Relaxed structures from a DFT study of the reaction O-Hf(NMe2)3* + O → O-HfO(NMe2)2* + NMe2 (ligand's substitution by a radical; following O-H* + Hf(NMe2)4 → O-Hf(NMe2)3* + HNMe2; the grafted Hf is bonded to two O of the surface) on hydroxylated monoclinic HfO2(-111), with 2.3 terminal OH and 2.3 bridging OH per nm²

They can include metastable forms and reference structures, such as a clean host or a free molecule. Learned potentials proposed many of the starting structures, and made any amorphous part.

A slab (C6H29Hf37N3O79, net moment 2 μB), relaxed in r2SCAN+rVV10 with the first 45 atoms held:
154
Lattice="11.8704 0 0 -4.9449 11.0328 0 0 0 30" pbc="T T F"
H 5.751 0.775 6.004
H 0.148 4.439 6
H 6.411 8.122 6.001
O 6.536 0.742 6.556
O 0.933 4.409 6.553
O 7.196 8.091 6.554
H 7.313 2.317 6.789
H 1.708 5.995 6.787
H -3.897 9.674 6.787
O 7.827 3.063 7.194
O 2.221 6.74 7.193
O -3.384 10.418 7.194
O 10.59 0.437 7.717
O 4.985 4.115 7.717
O -0.62 7.793 7.717
O 4.18 0.523 7.891
O -1.425 4.201 7.891
O 4.84 7.878 7.891
O 1.743 1.992 8.309
Hf 9.5 2.307 8.263
O 8.008 5.67 8.308
Hf 3.895 5.984 8.263
O 2.403 9.348 8.307
Hf -1.71 9.662 8.263
Hf 6.26 0.164 8.485
O 8.253 0.694 8.528
Hf 3.756 2.563 8.468
Hf 0.655 3.841 8.484
O 2.648 4.372 8.528
Hf -1.849 6.241 8.467
Hf 6.92 7.519 8.484
O -2.957 8.05 8.527
Hf 4.416 9.918 8.467
Hf 0.508 0.409 8.787
Hf 6.774 4.087 8.787
Hf 1.168 7.764 8.787
O 5.817 2.116 9.188
O 0.213 5.793 9.187
O 6.478 9.47 9.187
O -0.556 2.245 9.378
O 5.71 5.923 9.378
O 0.104 9.6 9.378
O 8.502 3.201 9.728
O 2.897 6.879 9.728
O -2.708 10.556 9.728
O 3.695 2.75 10.429
O -1.908 6.454 10.441
O 4.363 10.12 10.432
O 6.606 0.145 10.791
O 1.005 3.826 10.786
O 7.285 7.505 10.803
O 0.207 0.294 10.94
O 6.473 3.979 10.934
O 0.863 7.662 10.948
Hf 5.494 1.971 11.288
Hf -0.126 5.664 11.309
Hf 6.157 9.33 11.292
Hf -0.267 2.274 11.535
Hf 5.999 5.959 11.536
O 4.224 0.412 11.637
O -1.385 4.083 11.604
O 4.887 7.771 11.609
Hf 0.386 9.636 11.611
O 9.626 1.675 11.671
Hf 8.512 3.484 11.746
O 4.017 5.367 11.66
Hf 2.9 7.184 11.741
O -1.587 9.028 11.701
Hf -2.686 10.845 11.757
Hf 8.355 0.117 11.978
Hf 2.757 3.807 11.956
Hf -2.827 7.455 12.022
O 1.775 1.783 12.352
O 8.037 5.462 12.359
O 2.436 9.162 12.351
O 7.225 1.946 12.505
O 1.626 5.644 12.498
O -3.968 9.31 12.524
O 4.567 3.022 12.821
O 5.204 10.349 12.84
O -1.067 6.631 12.887
O -0.277 2.544 13.563
O 5.981 6.208 13.569
O 0.363 9.866 13.639
O 8.799 3.486 13.9
O 3.21 7.201 13.897
O 2.425 3.702 14.022
O -2.389 10.878 13.986
O -3.189 7.325 14.133
O 3.095 11.032 14.081
Hf 1.475 1.693 14.492
Hf 7.738 5.345 14.48
Hf 2.095 9.043 14.491
O 6.256 8.749 14.74
O 5.599 1.443 14.818
Hf 7.586 1.93 14.812
Hf 4.505 3.271 14.77
O 0.012 5.027 14.815
Hf 1.995 5.6 14.772
Hf -3.655 9.31 14.767
Hf 5.137 10.566 14.796
Hf -1.095 6.799 14.923
O 0.217 0.106 14.955
Hf -1.267 3.424 15.034
O 6.524 3.794 15.022
Hf 4.987 7.158 15.008
O 0.929 7.418 15.008
Hf -0.628 10.943 15.225
O 9.665 1.558 15.436
O 4.068 5.279 15.418
O -1.518 8.816 15.426
O 3.248 1.827 15.495
O 9.493 5.247 15.551
O 3.93 9.011 15.569
O 0.416 2.675 16.104
O 6.686 6.408 16.114
O 1.203 10.078 16.088
H 7.206 7.166 16.442
H 0.961 3.422 16.471
H 1.703 10.815 16.516
O 1.797 4.904 16.71
O 7.364 1.385 16.781
O -3.764 8.925 16.769
H 2.658 4.801 17.124
O -1.346 10.755 17.087
H 8.221 1.33 17.214
N -0.913 6.983 17.443
H 0.634 8.449 17.469
Hf -1.962 8.934 17.47
H 1.193 6.787 17.628
H -0.524 4.927 17.728
H -2.225 5.404 17.929
C 0.391 7.475 17.914
C -1.196 5.711 18.102
H 6.918 7.985 18.539
H 7.577 6.37 18.747
H 5.377 0.36 18.906
H 0.406 7.558 19.013
H -1.012 5.777 19.183
C 7.523 7.37 19.204
N -3.027 7.925 19.31
H 0.991 9.76 19.281
N -1.08 10.046 19.381
H 2.99 0.905 19.486
C 0.267 10.524 19.555
H -3.067 10.586 19.777
C -2.051 10.949 19.947
H 7.049 7.256 20.185
C -2.386 7.577 20.544
H -1.325 7.816 20.518
H 0.434 10.842 20.592
H -2.523 6.514 20.779
H 3.06 0.027 21.027
H -2.848 8.143 21.367

A slab (C4H23Hf37N2O79, net moment 1 μB), relaxed in r2SCAN+rVV10 with the first 45 atoms held:
145
Lattice="11.8704 0 0 -4.9449 11.0328 0 0 0 30" pbc="T T F"
H 5.751 0.775 6.004
H 0.148 4.439 6
H 6.411 8.122 6.001
O 6.536 0.742 6.556
O 0.933 4.409 6.553
O 7.196 8.091 6.554
H 7.313 2.317 6.789
H 1.708 5.995 6.787
H -3.897 9.674 6.787
O 7.827 3.063 7.194
O 2.221 6.74 7.193
O -3.384 10.418 7.194
O 10.59 0.437 7.717
O 4.985 4.115 7.717
O -0.62 7.793 7.717
O 4.18 0.523 7.891
O -1.425 4.201 7.891
O 4.84 7.878 7.891
O 1.743 1.992 8.309
Hf 9.5 2.307 8.263
O 8.008 5.67 8.308
Hf 3.895 5.984 8.263
O 2.403 9.348 8.307
Hf -1.71 9.662 8.263
Hf 6.26 0.164 8.485
O 8.253 0.694 8.528
Hf 3.756 2.563 8.468
Hf 0.655 3.841 8.484
O 2.648 4.372 8.528
Hf -1.849 6.241 8.467
Hf 6.92 7.519 8.484
O -2.957 8.05 8.527
Hf 4.416 9.918 8.467
Hf 0.508 0.409 8.787
Hf 6.774 4.087 8.787
Hf 1.168 7.764 8.787
O 5.817 2.116 9.188
O 0.213 5.793 9.187
O 6.478 9.47 9.187
O -0.556 2.245 9.378
O 5.71 5.923 9.378
O 0.104 9.6 9.378
O 8.502 3.201 9.728
O 2.897 6.879 9.728
O -2.708 10.556 9.728
O 3.696 2.756 10.43
O -1.91 6.452 10.439
O 4.363 10.118 10.433
O 6.606 0.144 10.788
O 1.006 3.823 10.788
O 7.287 7.508 10.805
O 0.209 0.291 10.941
O 6.474 3.981 10.936
O 0.864 7.662 10.947
Hf 5.493 1.973 11.288
Hf -0.128 5.667 11.316
Hf 6.158 9.329 11.294
Hf -0.268 2.274 11.532
Hf 6.001 5.963 11.538
O 4.222 0.414 11.629
O -1.384 4.082 11.605
O 4.885 7.772 11.607
Hf 0.386 9.638 11.602
O 9.624 1.675 11.664
Hf 8.512 3.487 11.746
O 4.02 5.366 11.663
Hf 2.901 7.179 11.743
O -1.586 9.033 11.697
Hf -2.687 10.842 11.755
Hf 8.359 0.118 11.973
Hf 2.756 3.807 11.961
Hf -2.815 7.451 12.026
O 1.777 1.782 12.35
O 8.037 5.467 12.364
O 2.43 9.159 12.351
O 7.226 1.943 12.498
O 1.631 5.638 12.498
O -3.967 9.307 12.536
O 4.562 3.02 12.826
O 5.21 10.356 12.842
O -1.063 6.64 12.879
O -0.279 2.53 13.561
O 5.981 6.221 13.57
O 0.359 9.892 13.634
O 8.797 3.479 13.891
O 3.207 7.2 13.9
O 2.421 3.685 14.039
O -2.392 10.88 13.986
O -3.163 7.333 14.147
O 3.094 11.027 14.074
Hf 1.47 1.694 14.48
Hf 7.731 5.343 14.485
Hf 2.101 9.042 14.483
O 6.252 8.75 14.738
O 5.598 1.425 14.793
Hf 7.594 1.926 14.797
Hf 4.503 3.26 14.774
O 0.003 5.036 14.786
Hf 1.988 5.604 14.78
Hf -3.659 9.295 14.765
Hf 5.135 10.567 14.801
O 0.228 0.1 14.988
Hf -1.269 3.431 15.029
O 6.517 3.782 15.001
Hf -1.096 6.809 14.953
Hf 4.988 7.155 15.021
O 0.923 7.432 14.997
Hf -0.616 10.933 15.206
O 9.669 1.559 15.418
O 4.061 5.265 15.403
O 3.259 1.777 15.509
O 9.491 5.234 15.527
O -1.515 8.913 15.467
O 3.923 9.015 15.56
O 0.424 2.69 16.092
O 6.675 6.387 16.1
O 1.179 10.087 16.076
H 0.948 3.445 16.473
H 7.179 7.116 16.512
H 1.701 10.826 16.485
O 7.352 1.358 16.744
O 1.76 4.957 16.719
O -3.795 8.815 16.774
H 1.658 0.409 17.221
H 2.597 4.876 17.187
H 8.167 1.326 17.252
N -0.988 6.918 17.3
H 0.559 8.386 17.324
Hf -2.051 8.788 17.55
N -1.248 10.811 17.483
C 2.503 0.555 17.898
H 2.722 1.626 17.915
H -2.393 5.441 17.859
H 1.037 6.805 17.933
C 0.212 7.523 17.905
H -0.69 4.945 18.001
C -1.396 5.777 18.133
H 5.114 1.132 18.317
H 0.668 10.474 18.346
C 4.759 0.105 18.459
H 2.186 0.255 18.907
H 0.01 7.833 18.952
H -1.396 6.055 19.193
H 4.373 0.005 19.479
O -2.168 8.67 19.557

A slab (C4H23Hf37N2O79, net moment 1 μB), relaxed in r2SCAN+rVV10 with the first 45 atoms held:
145
Lattice="11.8704 0 0 -4.9449 11.0328 0 0 0 30" pbc="T T F"
H 5.751 0.775 6.004
H 0.148 4.439 6
H 6.411 8.122 6.001
O 6.536 0.742 6.556
O 0.933 4.409 6.553
O 7.196 8.091 6.554
H 7.313 2.317 6.789
H 1.708 5.995 6.787
H -3.897 9.674 6.787
O 7.827 3.063 7.194
O 2.221 6.74 7.193
O -3.384 10.418 7.194
O 10.59 0.437 7.717
O 4.985 4.115 7.717
O -0.62 7.793 7.717
O 4.18 0.523 7.891
O -1.425 4.201 7.891
O 4.84 7.878 7.891
O 1.743 1.992 8.309
Hf 9.5 2.307 8.263
O 8.008 5.67 8.308
Hf 3.895 5.984 8.263
O 2.403 9.348 8.307
Hf -1.71 9.662 8.263
Hf 6.26 0.164 8.485
O 8.253 0.694 8.528
Hf 3.756 2.563 8.468
Hf 0.655 3.841 8.484
O 2.648 4.372 8.528
Hf -1.849 6.241 8.467
Hf 6.92 7.519 8.484
O -2.957 8.05 8.527
Hf 4.416 9.918 8.467
Hf 0.508 0.409 8.787
Hf 6.774 4.087 8.787
Hf 1.168 7.764 8.787
O 5.817 2.116 9.188
O 0.213 5.793 9.187
O 6.478 9.47 9.187
O -0.556 2.245 9.378
O 5.71 5.923 9.378
O 0.104 9.6 9.378
O 8.502 3.201 9.728
O 2.897 6.879 9.728
O -2.708 10.556 9.728
O 3.696 2.757 10.43
O -1.91 6.451 10.439
O 4.363 10.118 10.433
O 6.607 0.146 10.789
O 1.005 3.824 10.787
O 7.285 7.506 10.802
O 0.208 0.292 10.94
O 6.474 3.98 10.936
O 0.864 7.662 10.947
Hf 5.493 1.973 11.289
Hf -0.127 5.666 11.313
Hf 6.158 9.329 11.294
Hf -0.269 2.274 11.532
Hf 6 5.961 11.539
O 4.222 0.414 11.625
O -1.384 4.083 11.607
O 4.886 7.772 11.611
Hf 0.386 9.639 11.6
O 9.623 1.676 11.664
Hf 8.511 3.488 11.747
O 4.02 5.365 11.664
Hf 2.902 7.179 11.743
O -1.585 9.032 11.697
Hf -2.687 10.843 11.755
Hf 8.359 0.118 11.975
Hf 2.756 3.806 11.961
Hf -2.82 7.453 12.022
O 1.776 1.784 12.348
O 2.431 9.159 12.35
O 8.036 5.467 12.363
O 7.226 1.945 12.501
O 1.631 5.638 12.498
O -3.966 9.305 12.529
O 4.561 3.017 12.828
O 5.211 10.358 12.842
O -1.063 6.643 12.878
O -0.281 2.526 13.561
O 5.98 6.214 13.572
O 0.364 9.897 13.63
O 8.796 3.487 13.895
O 3.205 7.2 13.902
O 2.42 3.684 14.04
O -2.394 10.886 13.979
O -3.165 7.327 14.14
O 3.094 11.026 14.075
Hf 1.468 1.693 14.48
Hf 7.731 5.344 14.489
Hf 2.102 9.044 14.482
O 6.253 8.748 14.735
O 5.595 1.421 14.797
Hf 7.591 1.924 14.799
Hf 4.502 3.256 14.777
O -0.001 5.038 14.772
Hf 1.986 5.603 14.778
Hf -3.648 9.292 14.771
Hf 5.14 10.564 14.801
Hf -1.099 6.817 14.935
O 0.23 0.099 14.992
Hf -1.269 3.433 15.027
O 6.516 3.781 15.007
Hf 4.99 7.155 15.023
O 0.919 7.431 14.995
Hf -0.624 10.922 15.204
O 9.667 1.56 15.417
O 4.058 5.263 15.405
O -1.514 8.916 15.447
O 3.255 1.775 15.513
O 9.491 5.239 15.55
O 3.923 9.015 15.56
O 0.419 2.694 16.092
O 6.678 6.393 16.103
O 1.171 10.076 16.08
H 0.943 3.451 16.472
H 7.179 7.131 16.506
H 1.693 10.817 16.486
O 7.349 1.35 16.746
O 1.754 4.954 16.719
O -3.776 8.803 16.754
H 1.639 0.43 17.227
H 8.167 1.311 17.249
H 2.596 4.867 17.175
N -0.952 6.938 17.295
H 0.737 8.221 17.297
N -1.278 10.805 17.48
Hf -2.05 8.786 17.597
H -2.517 5.629 17.806
C 2.482 0.553 17.909
C 0.267 7.468 17.931
H 2.714 1.621 17.954
H 0.984 6.656 18.086
C -1.677 6.144 18.266
H 0.629 10.409 18.337
H 5.104 1.074 18.359
C 4.731 0.05 18.471
H -1.021 5.433 18.784
H 2.157 0.233 18.911
H 0.041 7.899 18.926
H -2.073 6.803 19.099
O -2.362 8.72 19.544
H -0.603 10.96 19.488

A slab (C4H23Hf37N2O79, net moment 1 μB), relaxed in r2SCAN+rVV10 with the first 45 atoms held:
145
Lattice="11.8704 0 0 -4.9449 11.0328 0 0 0 27.5" pbc="T T F"
H 5.751 0.775 6.004
H 0.148 4.439 6
H 6.411 8.122 6.001
O 6.536 0.742 6.556
O 0.933 4.409 6.553
O 7.196 8.091 6.554
H 7.313 2.317 6.789
H 1.708 5.995 6.787
H -3.897 9.674 6.787
O 7.827 3.063 7.194
O 2.221 6.74 7.193
O -3.384 10.418 7.194
O 10.59 0.437 7.717
O 4.985 4.115 7.717
O -0.62 7.793 7.717
O 4.18 0.523 7.891
O -1.425 4.201 7.891
O 4.84 7.878 7.891
O 1.743 1.992 8.309
Hf 9.5 2.307 8.263
O 8.008 5.67 8.308
Hf 3.895 5.984 8.263
O 2.403 9.348 8.307
Hf -1.71 9.662 8.263
Hf 6.26 0.164 8.485
O 8.253 0.694 8.528
Hf 3.756 2.563 8.468
Hf 0.655 3.841 8.484
O 2.648 4.372 8.528
Hf -1.849 6.241 8.467
Hf 6.92 7.519 8.484
O -2.957 8.05 8.527
Hf 4.416 9.918 8.467
Hf 0.508 0.409 8.787
Hf 6.774 4.087 8.787
Hf 1.168 7.764 8.787
O 5.817 2.116 9.188
O 0.213 5.793 9.187
O 6.478 9.47 9.187
O -0.556 2.245 9.378
O 5.71 5.923 9.378
O 0.104 9.6 9.378
O 8.502 3.201 9.728
O 2.897 6.879 9.728
O -2.708 10.556 9.728
O 3.696 2.756 10.43
O -1.91 6.452 10.439
O 4.363 10.118 10.433
O 6.606 0.144 10.788
O 1.006 3.823 10.788
O 7.287 7.508 10.805
O 0.209 0.291 10.941
O 6.474 3.981 10.936
O 0.864 7.662 10.947
Hf 5.493 1.973 11.288
Hf -0.128 5.667 11.316
Hf 6.158 9.329 11.294
Hf -0.268 2.274 11.532
Hf 6.001 5.963 11.538
O 4.222 0.414 11.629
O -1.384 4.082 11.605
O 4.885 7.772 11.607
Hf 0.386 9.638 11.602
O 9.624 1.675 11.664
Hf 8.512 3.487 11.746
O 4.02 5.366 11.663
Hf 2.901 7.179 11.743
O -1.586 9.033 11.697
Hf -2.687 10.842 11.755
Hf 8.359 0.118 11.973
Hf 2.756 3.807 11.961
Hf -2.815 7.451 12.026
O 1.777 1.782 12.35
O 8.037 5.467 12.364
O 2.43 9.159 12.351
O 7.226 1.943 12.498
O 1.631 5.638 12.499
O -3.967 9.307 12.536
O 4.562 3.02 12.826
O 5.21 10.356 12.842
O -1.063 6.64 12.879
O -0.279 2.531 13.561
O 5.981 6.221 13.57
O 0.359 9.892 13.634
O 8.797 3.479 13.891
O 3.207 7.2 13.9
O 2.421 3.685 14.039
O -2.392 10.88 13.986
O -3.163 7.333 14.147
O 3.094 11.027 14.074
Hf 1.47 1.694 14.48
Hf 7.731 5.343 14.485
Hf 2.101 9.042 14.483
O 6.252 8.75 14.738
O 5.598 1.425 14.793
Hf 7.594 1.926 14.797
Hf 4.503 3.26 14.774
O 0.003 5.036 14.786
Hf 1.988 5.604 14.78
Hf -3.659 9.295 14.765
Hf 5.135 10.567 14.801
O 0.228 0.1 14.988
Hf -1.269 3.431 15.029
O 6.517 3.782 15.002
Hf -1.096 6.809 14.953
Hf 4.988 7.155 15.021
O 0.923 7.432 14.997
Hf -0.616 10.933 15.206
O 9.669 1.559 15.418
O 4.061 5.265 15.403
O 3.259 1.777 15.509
O 9.491 5.234 15.527
O -1.515 8.913 15.467
O 3.923 9.015 15.56
O 0.424 2.69 16.092
O 6.675 6.387 16.1
O 1.179 10.087 16.076
H 0.948 3.445 16.473
H 7.179 7.116 16.512
H 1.701 10.826 16.485
O 7.352 1.358 16.744
O 1.76 4.957 16.719
O -3.795 8.815 16.774
H 1.658 0.409 17.221
H 2.597 4.876 17.187
H 8.167 1.326 17.252
N -0.988 6.918 17.3
H 0.559 8.386 17.324
Hf -2.051 8.788 17.55
N -1.248 10.811 17.483
C 2.503 0.555 17.898
H 2.722 1.626 17.915
H -2.393 5.441 17.859
H 1.037 6.805 17.934
C 0.212 7.523 17.905
H -0.69 4.945 18.001
C -1.396 5.777 18.133
H 5.114 1.132 18.317
H 0.667 10.474 18.346
C 4.759 0.105 18.459
H 2.186 0.255 18.907
H 0.01 7.833 18.952
H -1.396 6.055 19.193
H 4.372 0.005 19.479
O -2.168 8.67 19.557

A slab (C4H23Hf37N2O79, net moment 1 μB), relaxed in r2SCAN+rVV10 with the first 45 atoms held:
145
Lattice="11.8704 0 0 -4.9449 11.0328 0 0 0 27.5" pbc="T T F"
H 5.751 0.775 6.004
H 0.148 4.439 6
H 6.411 8.122 6.001
O 6.536 0.742 6.556
O 0.933 4.409 6.553
O 7.196 8.091 6.554
H 7.313 2.317 6.789
H 1.708 5.995 6.787
H -3.897 9.674 6.787
O 7.827 3.063 7.194
O 2.221 6.74 7.193
O -3.384 10.418 7.194
O 10.59 0.437 7.717
O 4.985 4.115 7.717
O -0.62 7.793 7.717
O 4.18 0.523 7.891
O -1.425 4.201 7.891
O 4.84 7.878 7.891
O 1.743 1.992 8.309
Hf 9.5 2.307 8.263
O 8.008 5.67 8.308
Hf 3.895 5.984 8.263
O 2.403 9.348 8.307
Hf -1.71 9.662 8.263
Hf 6.26 0.164 8.485
O 8.253 0.694 8.528
Hf 3.756 2.563 8.468
Hf 0.655 3.841 8.484
O 2.648 4.372 8.528
Hf -1.849 6.241 8.467
Hf 6.92 7.519 8.484
O -2.957 8.05 8.527
Hf 4.416 9.918 8.467
Hf 0.508 0.409 8.787
Hf 6.774 4.087 8.787
Hf 1.168 7.764 8.787
O 5.817 2.116 9.188
O 0.213 5.793 9.187
O 6.478 9.47 9.187
O -0.556 2.245 9.378
O 5.71 5.923 9.378
O 0.104 9.6 9.378
O 8.502 3.201 9.728
O 2.897 6.879 9.728
O -2.708 10.556 9.728
O 3.696 2.757 10.43
O -1.91 6.451 10.439
O 4.363 10.118 10.433
O 6.607 0.146 10.789
O 1.005 3.824 10.787
O 7.285 7.506 10.803
O 0.208 0.292 10.94
O 6.474 3.98 10.936
O 0.864 7.662 10.947
Hf 5.493 1.973 11.289
Hf -0.127 5.666 11.313
Hf 6.158 9.329 11.294
Hf -0.269 2.274 11.532
Hf 6 5.961 11.539
O 4.222 0.414 11.625
O -1.384 4.083 11.608
O 4.886 7.772 11.611
Hf 0.386 9.639 11.6
O 9.623 1.676 11.664
Hf 8.511 3.488 11.747
O 4.02 5.365 11.664
Hf 2.902 7.179 11.743
O -1.585 9.032 11.697
Hf -2.687 10.843 11.755
Hf 8.359 0.118 11.975
Hf 2.756 3.806 11.961
Hf -2.82 7.453 12.022
O 1.776 1.784 12.348
O 2.431 9.159 12.35
O 8.036 5.467 12.363
O 7.226 1.945 12.501
O 1.631 5.638 12.498
O -3.966 9.305 12.529
O 4.561 3.017 12.828
O 5.211 10.358 12.842
O -1.063 6.643 12.878
O -0.281 2.526 13.561
O 5.98 6.214 13.573
O 0.364 9.897 13.63
O 8.796 3.487 13.895
O 3.205 7.2 13.902
O 2.42 3.684 14.04
O -2.394 10.886 13.979
O -3.165 7.327 14.14
O 3.094 11.026 14.075
Hf 1.468 1.693 14.48
Hf 7.731 5.344 14.489
Hf 2.102 9.044 14.482
O 6.253 8.748 14.735
O 5.595 1.421 14.797
Hf 7.591 1.924 14.8
Hf 4.502 3.256 14.777
O -0.001 5.038 14.772
Hf 1.986 5.603 14.778
Hf -3.648 9.292 14.771
Hf 5.14 10.564 14.801
Hf -1.099 6.817 14.935
O 0.23 0.099 14.992
Hf -1.269 3.433 15.027
O 6.516 3.781 15.007
Hf 4.99 7.155 15.023
O 0.919 7.431 14.995
Hf -0.624 10.922 15.204
O 9.667 1.56 15.417
O 4.058 5.263 15.405
O -1.514 8.916 15.447
O 3.255 1.775 15.513
O 9.491 5.239 15.55
O 3.923 9.015 15.56
O 0.419 2.694 16.092
O 6.678 6.393 16.103
O 1.171 10.076 16.08
H 0.943 3.451 16.472
H 7.179 7.131 16.506
H 1.693 10.817 16.486
O 7.349 1.35 16.746
O 1.754 4.954 16.719
O -3.776 8.803 16.754
H 1.639 0.43 17.227
H 8.167 1.311 17.249
H 2.596 4.867 17.175
N -0.952 6.938 17.295
H 0.736 8.221 17.297
N -1.278 10.805 17.48
Hf -2.05 8.786 17.597
H -2.517 5.628 17.806
C 2.482 0.553 17.909
C 0.267 7.468 17.931
H 2.714 1.621 17.955
H 0.984 6.656 18.085
C -1.677 6.143 18.266
H 0.629 10.409 18.337
H 5.104 1.074 18.359
C 4.731 0.05 18.471
H -1.021 5.432 18.783
H 2.157 0.233 18.911
H 0.04 7.899 18.926
H -2.073 6.802 19.1
O -2.362 8.72 19.544
H -0.603 10.959 19.488
